ScFeAl$_{5}$ (P4/mmm, #123), Mo$_{\mathrm{Fe}}$, 1 of 4 replaced
functional: hybrid DFT (HSE06)
DOS within ~0.4 eV of E$_{F}$: 0.313 states/eV per atom

L10 CoPt, In$_{\mathrm{Pt}}$, 25% In doping
functional: DFT-PBEsol
DOS within ~0.4 eV of E$_{F}$: 1.307 states/eV per atom
spin polarization near the Fermi level: -58.89 %
net μ$_{spin}$ per cell: 6.886 Bohr magnetons
largest on-site spin moment: 1.577 Bohr magnetons

ScTiGe$_{4}$ (Amm2, #38), (0 1 0) surface, 3.7-Å-thick slab
functional: hybrid DFT (HSE06)
calculated band gap: 0.00 eV

K$_{16}$Au$_{4}$TeCl$_{11}$ (I4/mmm, #139)
functional: DFT (LDA)
largest on-site spin moment: 0.766 Bohr magnetons

Y$_{5}$CuIn$_{4}$ (P4/mmm, #123), (1 1 0) surface, 7.4-Å-thick slab
functional: hybrid DFT (HSE06)
electron work function: 3.63 eV

In$_{4}$Sn (P4/nbm, #125)
functional: hybrid DFT (HSE06)
calculated band gap: 0.00 eV

Li2UBr6 (C2/m, #12)
functional: TASK
net magnetization: 0.22 μB/atom

PdPt$_{2}$AgO$_{6}$ (Cmmm, #65)
functional: MACE-MPA-0 (machine-learned potential)
shear sound speed (polycrystalline): 2.338 km s⁻¹
Θ$_{D}$ (elastic): 340.5 K